[harmonic transition-state theory on rev-vdW-DF2] CH2NH2(ads) → CH2(ads) + NH2(ads) on W(110) (remark: this method missed its lab check on barriers): log10 of the forward rate constant in s⁻¹ (200 °C) = 6.2, log10 of the forward rate constant in s⁻¹ (300 °C) = 7.5, log10 of the forward rate constant in s⁻¹ (400 °C) = 8.4, log10 of the backward rate constant in s⁻¹ (300 °C, per site at unit coverages) = -3.1
[harmonic transition-state theory on r²SCAN+rVV10//rev-vdW-DF2] the reaction N2* → 2 N* on Si-terminated MnP-type RhSi(011) (axes b < a < c) (remark: the same calculation in rev-vdW-DF2 missed its lab check on barriers; a much lower path may exist): log10 of the forward rate constant in s⁻¹ (200 °C) = -24.2, log10 of the forward rate constant in s⁻¹ (300 °C) = -18.4, log10 of the forward rate constant in s⁻¹ (400 °C) = -14.3, log10 of the backward rate constant in s⁻¹ (300 °C, per site at unit coverages) = -1.2, log10 of the reaction probability per collision from the gas (300 °C) = -30.5
[r²SCAN+rVV10 on r²SCAN geometries] single Mo interstitial in borosilicate glass containing four B per 15 Si atoms, q = +1 e, Fermi level in mid-gap, arithmetic mean over the global-minimum sites of the cells (remark: not checked against measurements; the glass is a bond-switching model): solution energy (against bulk Mo) = 4.27 eV, solution energy (against a free Mo atom) = -1.72 eV
[PBEsol on r²SCAN geometries] silica, O primary knock-on atom (PKA), α-quartz form, 0 K, 180-atom system, one knock-on event transferring 35.7 eV in the [-0.37 -0.63 1 -0.83] direction to an atom with 2 bonded Si neighbours, aimed 23° away from one, initial line of flight missing the Si site 1.5 Å ahead by 0.6 Å (remark: not checked against measurements): potential energy over the perfect crystal's (at the trajectory's highest frame) = 23.43 eV
[r²SCAN + transition-state theory with a kT/h prefactor] oxygen atom at a regular site near the amorphous Al2O3/amorphous InGaZn4O7 interface, 6.7 Å into the amorphous InGaZn4O7 from interface 2, total charge +1, reaction: O-H → H on another O, sought towards the channel's middle (remark: one path at one site in one model; not checked against measurements): log10 of the zero-point-corrected forward rate per second (at 125 °C) = 3.4, log10 of the zero-point-corrected forward rate per second (at 400 °C) = 7.5
[r²SCAN+rVV10] antipolar Pbca phase of Hf0.5Zr0.5O2 with Zn substituted on 3.12% of the cation sites and 1.56% of the O sites vacant for charge compensation, σ = 0, single SQS configuration, Zr16Hf15ZnO63 (remark: not checked against measurements): shortest edge of the pseudocubic cell = 5.010 Å, middle edge of the pseudocubic cell = 5.078 Å, longest edge of the pseudocubic cell = 5.233 Å
[ωB97M-V//ωB97X-D3(BJ)] gaseous Si(OH)(OtBu)3, name: tris(tert-butoxy)(hydroxy)silane: O 2p share of the orbital emptied by vertical ionization = 67 %, C 2p share of the orbital emptied by vertical ionization = 26 %, root-mean-square radius of the orbital emptied by vertical ionization = 2.3 Å
[PBEsol] individual Ru adatom on Ir(111) at +1.5% (tensile) in-plane biaxial strain (remark: the same calculation in r2SCAN+rVV10 missed its lab check on metal adatoms; functionals disagree on its spin): adsorption energy from the free atom (negative if bound) = -5.931 eV
[DD-RSH-CAM] α-alumina, interstitial Ni (remark: a lower state may be missing; this method missed its lab check on levels): emission width at 300 K (hole capture at charge +1) = 0.89 eV
[LDA] antipolar Pbca phase of ZrO2 with Mg substituted on 3.12% of the cation sites and 1.56% of the O sites vacant for charge compensation, in-plane lattice fixed to the polar phase's (111) plane at 0% biaxial strain, most stable orientation of this phase, one Zr31MgO63 special quasirandom structure (remark: not checked against measurements): energy relative to the polar Pca21 film = -9.0 meV per formula unit
[LAK ΔSCF on r²SCAN geometries] a-InGaZnO4 obtained at a quenching rate of 3 K ps⁻¹, In atom (neighbours O at 2.00, 2.01, 2.20, 2.21 and 2.39 Å; nearest metal Zn at 3.08 Å; 3.88 Å from the defect) at an O vacancy (charge +2; the missing O was bonded to 2 Ga and 1 Zn; nearest metals Ga at 1.9 Å, Ga at 2.0 Å, Zn at 2.7 Å, Zn at 2.8 Å and Zn at 3.2 Å) (remark: not checked against measurements; a learned potential made the glass; without the cell's charged background, about 0.2 eV higher per unit of positive charge): core-level In 3d binding-energy shift (relative to its element's mean in the defect-free film) = 0.21 eV
[harmonic transition-state theory on RPBE//rev-vdW-DF2] the reaction HCl* → Cl* + H* on Ni-terminated δ-Ni2Si(100) (axes b < a < c) (remark: the saddle is mainly another motion than the bond's breaking): log10 of the forward rate constant in s⁻¹ (200 °C) = 12.6, log10 of the forward rate constant in s⁻¹ (300 °C) = 12.6, log10 of the forward rate constant in s⁻¹ (400 °C) = 12.6, log10 of the backward rate constant in s⁻¹ (300 °C, per site at unit coverages) = 5.3, log10 of the reaction probability per collision from the gas (300 °C) = -0.9
[LAK + Boltzmann transport with a constant mean free path] tetragonal Rh2LaB2C (I4/mmm), relaxed using the r2SCAN functional (remark: not checked against measurements): transverse orbital magnetoresistance Δρ/ρ (averaged over three axes, with field times mean free path at 100 T nm) = 1.0 %, transverse orbital magnetoresistance Δρ/ρ (averaged over three axes, with field times mean free path at 1000 T nm) = 29 %, longitudinal orbital magnetoresistance Δρ/ρ (averaged over three axes, with field times mean free path at 100 T nm) = 0.22 %, longitudinal orbital magnetoresistance Δρ/ρ (averaged over three axes, with field times mean free path at 1000 T nm) = 7.2 %
[r²SCAN+rVV10//rev-vdW-DF2] reaction acac* → CH3C(O)CHC(CH2)O* + H* on Si-terminated IrSi(011) (axes b < a < c), acac: acetylacetonate (remark: the same calculation in rev-vdW-DF2 missed its lab check): activation barrier from the adsorbed reactant = 0.50 eV
[HSE06+D3(BJ)] interstitial hydrogen near the interface between amorphous HfO2 and monolayer MoS2, 0.3 Å into the monolayer MoS2 from interface 1, bonded to 1 O at charge +1, bonded to 1 Hf at charge -1 (remark: one site in one model; shallow levels aren't counted): stable charge across the gap of monolayer MoS2 = 1 e
[r2SCAN] amorphous oxide with a metal composition of In:Ga:Zn = 1:3:6, O atom (bonded to 4 Zn; 3.40 Å from the defect) at an O vacancy (charge +2; the missing O was bonded to 1 Ga and 2 Zn; nearest metals Zn at 1.9 Å, Ga at 2.4 Å, Zn at 2.5 Å, Ga at 2.8 Å and Zn at 3.6 Å) (remark: not checked against measurements; a learned potential made the glass; without the cell's charged background, about 0.2 eV higher per unit of positive charge; with the core hole its sign may differ): initial-state O 1s binding-energy shift (relative to its element's mean in the defect-free film) = -0.10 eV, initial-state O 1s binding-energy shift (relative to the same atom without the defect) = -0.09 eV
[HSE06 on r²SCAN+rVV10 geometries] free-standing (001) slab of polar orthorhombic (Pca21) Hf0.5Zr0.5O2 with 6 cation layers, after uptake of 3 H2O on each of the two surfaces of a 26 Å² cell, polar axis [001], Hf and Zr occupying alternate planes, face polarity assigned from the original cut (remark: not checked against measurements; the film left that phase as it relaxed, and what it became depends on the search): excess energy per surface area (mean of both faces, relative to the crystal and free H2O at 0 K) = -0.159 J/m², energy relative to the bulk monoclinic (P21/c) phase and free H2O at 0 K = 23.4 meV per cation
[r²SCAN+rVV10] S vacancy in free-standing monolayer 2H-WS2 under 4% biaxial tensile strain: most stable charge with Fermi level in mid gap = 0.00 e
[PBEsol] Ag_4 supported on Si(100)(2×1)-H, two H per dimer (one on each dimer atom), before reaction with the surface (remark: the same calculation in r2SCAN+rVV10 missed its lab check; rests on an intact structure that is metastable against reacting with the surface; the flat form isn't level): energy of the heaped or upright form less the flat-lying form = 0.33 eV
[r2SCAN] amorphous oxide of Ga and Zn in the atomic ratio 1:5, O atom (bonded to 1 Ga and 2 Zn; 3.54 Å from the defect) at an O vacancy holding two H (charge 0; as two H on metals; the missing O was bonded to 4 Zn; nearest metals Zn at 1.7 Å, Zn at 1.8 Å, Zn at 2.8 Å, Zn at 2.9 Å and Zn at 3.7 Å) (remark: not checked against measurements; a learned potential made the glass; with the core hole its sign may differ): initial-state O 1s binding-energy shift (relative to its element's mean in the defect-free film) = -0.10 eV, initial-state O 1s binding-energy shift (relative to the same atom without the defect) = 0.05 eV
[harmonic transition-state theory on optB88-vdW//rev-vdW-DF2] the reaction TiBr* + H* → Ti* + HBr* on Al-terminated Al3Ti(110) (remark: the same calculation in rev-vdW-DF2 missed its lab check on barriers; the program warned about an electronic state; a lower minimum lies just before the saddle; the saddle is mainly another motion than the bond's breaking): log10 of the forward rate constant in s⁻¹ (200 °C, per site at unit coverages) = -12.4, log10 of the forward rate constant in s⁻¹ (300 °C, per site at unit coverages) = -7.8, log10 of the forward rate constant in s⁻¹ (400 °C, per site at unit coverages) = -4.5
[r2SCAN] 4H-silicon carbide (P63mc), C interstitial neighboring a P-on-C substitution, polytype 4H, defect charge +1, C position with 4-fold Si coordination at 1.89 Å: Bader charge of C (one atom 4.2 Å from the defect's centre) = -2.69 e
[ωB97X-D3(BJ)] gaseous IrH(PF3)3⁺, doublet, cation of: hydridotris(trifluorophosphine)iridium: largest P-Ir-P angle = 162 degrees
[rev-vdW-DF2] atomic Al adsorbed on Al/Sc-terminated Al3Sc(111) (remark: this method missed its lab check): formation energy (against Al(s)) = 0.05 eV